{"compound": "NbSi2C3", "space_group": "I-4m2", "system": "-3% uniaxial strain along [001]", "method": "DFT (PBEsol)", "volume [Å³ per atom]": 11}
{"compound": "InAlO3", "space_group": "R3c", "method": "PW91", "volume [Å³ per atom]": 11}
{"compound": "CuRuNb₂", "space_group": "P4/mmm", "method": "rev-vdW-DF2", "volume [Å³ per atom]": 15}
{"compound": "Al₃Nb₃C₅", "space_group": "P6₃/mmc", "method": "SevenNet-0 (machine-learned potential)", "volume [Å³ per atom]": 12}